Computed values

[RPBE] RhSi (P213), B20 structure, in shear on (001) along [010], other stresses relaxed: true shear stress τ at γ = 1.4% = 1.27 GPa, true shear stress τ at γ = 3.5% = 3.14 GPa, true shear stress τ at γ = 7% = 6.02 GPa, true shear stress τ at γ = 10.5% = 8.36 GPa, true shear stress τ at γ = 12.2% = 9.20 GPa, true shear stress τ at γ = 14% = 9.74 GPa
[optB88-vdW] BN (P63/mmc), layered hexagonal structure, in shear on (10-10) along [-12-10], other stresses relaxed (remark: past the first instability in r2SCAN+rVV10): true shear stress τ at γ = 24.5% = 73.3 GPa, true shear stress τ at γ = 28% = 80.1 GPa, true shear stress τ at γ = 31.5% = 85.1 GPa, true shear stress τ at γ = 35% = 88.6 GPa, true shear stress τ at γ = 38.5% = 89.2 GPa, true shear stress τ at γ = 42% = 88.1 GPa
[RPBE] silicon carbide (SiC) (P63mc), wurtzite, (0001)[1-100] shear, all other stress components relaxed: true shear stress τ at γ = 21% = 26.5 GPa, true shear stress τ at γ = 24.5% = 29.1 GPa, true shear stress τ at γ = 28% = 31.2 GPa, true shear stress τ at γ = 31.5% = 32.2 GPa, true shear stress τ at γ = 33.2% = 32.2 GPa, true shear stress τ at γ = 35% = 29.7 GPa
[PBEsol] WC (P-6m2), WC-type structure, in shear on (11-22) along [11-2-3], other stresses relaxed: true shear stress τ at γ = 1.4% = 4.44 GPa, true shear stress τ at γ = 3.5% = 11.0 GPa, true shear stress τ at γ = 7% = 21.2 GPa, true shear stress τ at γ = 10.5% = 30.5 GPa, true shear stress τ at γ = 14% = 38.8 GPa, true shear stress τ at γ = 17.5% = 46.0 GPa
[RPBE] iridium oxide (IrO2) (P42/mnm), rutile type, shear system (110)[001], other stress components held at zero: true shear stress τ at γ = 21% = 20.6 GPa, true shear stress τ at γ = 24.5% = 23.2 GPa, true shear stress τ at γ = 28% = 25.3 GPa
[RPBE] titanium dioxide (TiO2) (P42/mnm), rutile type, shear system (010)[001], other stress components held at zero (remark: past the first instability in r2SCAN): true shear stress τ at γ = 3.5% = 3.86 GPa, true shear stress τ at γ = 7% = 7.61 GPa, true shear stress τ at γ = 10.5% = 11.2 GPa, true shear stress τ at γ = 14% = 14.6 GPa, true shear stress τ at γ = 17.5% = 17.6 GPa, true shear stress τ at γ = 21% = 20.2 GPa
[PBEsol] cobalt aluminide (CoAl) (Pm-3m), (112)[-1-11] shear loading, all other σ_ij = 0: true shear stress τ at γ = 1.4% = 1.28 GPa, true shear stress τ at γ = 3.5% = 2.98 GPa, true shear stress τ at γ = 7% = 5.33 GPa, true shear stress τ at γ = 10.5% = 7.35 GPa, true shear stress τ at γ = 14% = 9.07 GPa, true shear stress τ at γ = 17.5% = 10.2 GPa
[r2SCAN+rVV10] molybdenum disulphide (MoS2) (P63/mmc), 2H, (0001)[1-100] shear, all other stress components relaxed: true shear stress τ at γ = 1.4% = 0.21 GPa, true shear stress τ at γ = 2.4% = 0.37 GPa, true shear stress τ at γ = 3% = 0.42 GPa, true shear stress τ at γ = 3.5% = 0.49 GPa, true shear stress τ at γ = 4.4% = 0.55 GPa, true shear stress τ at γ = 5.2% = 0.57 GPa
[PBEsol] Fe (Im-3m), in shear on (112) along [11-1], other stresses relaxed (remark: functionals differ widely for this metal; past the first instability in PBEsol): true shear stress τ at γ = 24.5% = 15.2 GPa, true shear stress τ at γ = 28% = 16.3 GPa, true shear stress τ at γ = 31.5% = 17.1 GPa, true shear stress τ at γ = 35% = 17.3 GPa, true shear stress τ at γ = 38.5% = 16.8 GPa
[r2SCAN] MoP (P-6m2), WC-type structure, in shear on (0001) along [1-100], other stresses relaxed: true shear stress τ at γ = 19.2% = 21.6 GPa, true shear stress τ at γ = 21% = 20.8 GPa
[r2SCAN] trinickel aluminide (Ni3Al) (Pm-3m), Cu₃Au-type, simple shear on the (111) plane in the [-1-12] direction, other stress components relaxed (remark: past the first instability in PBEsol): true shear stress τ at γ = 17.5% = 15.9 GPa, true shear stress τ at γ = 21% = 17.9 GPa, true shear stress τ at γ = 24.5% = 18.9 GPa, true shear stress τ at γ = 28% = 19.2 GPa, true shear stress τ at γ = 31.5% = 18.7 GPa
[r2SCAN] AlN (F-43m), in shear on (111) along [11-2], other stresses relaxed: true shear stress τ at γ = 1.4% = 1.26 GPa, true shear stress τ at γ = 3.5% = 2.96 GPa, true shear stress τ at γ = 7% = 5.34 GPa, true shear stress τ at γ = 10.5% = 7.20 GPa, true shear stress τ at γ = 14% = 8.61 GPa, true shear stress τ at γ = 17.5% = 9.70 GPa
[RPBE] platinum dialuminide (PtAl2) (Fm-3m), fluorite-type structure, at 4 GPa hydrostatic pressure, shear on (001) along [110] with other stresses relaxed, stress and strain relative to the pressurized state (remark: past the peak, where the crystal may have given way; past the first instability in r2SCAN): true shear stress τ at γ = 32.4% = 6.43 GPa
[PBEsol] niobium (Nb) (Im-3m), (110)[001] shear loading, all other σ_ij = 0: true shear stress τ at γ = 14% = 3.92 GPa, true shear stress τ at γ = 17.5% = 5.92 GPa, true shear stress τ at γ = 21% = 8.37 GPa, true shear stress τ at γ = 24.5% = 10.9 GPa, true shear stress τ at γ = 28% = 13.3 GPa, true shear stress τ at γ = 31.5% = 15.4 GPa
[PBEsol] aluminum phosphide (AlP) (F-43m), (111)[-1-12] shear loading, all other σ_ij = 0 (remark: past the first instability in r2SCAN): true shear stress τ at γ = 28% = 12.2 GPa, true shear stress τ at γ = 29.6% = 12.2 GPa, true shear stress τ at γ = 31.5% = 12.1 GPa, true shear stress τ at γ = 35% = 10.7 GPa
[r2SCAN] tantalum nitride (TaN) (P-6m2), WC-type, (11-20)[0001] shear, other stress components relaxed: true shear stress τ at γ = 1.4% = 3.51 GPa, true shear stress τ at γ = 3.5% = 8.70 GPa, true shear stress τ at γ = 7% = 16.9 GPa, true shear stress τ at γ = 10.5% = 24.1 GPa, true shear stress τ at γ = 14% = 30.0 GPa